Calculated properties

When migration of the Pd interstitial in silicon carbide (3C, neutral) is calculated with CCSD(T) embedded in RPA+ (remark: this method missed its lab check), the barrier to long-range migration in 3D is 2.11 eV.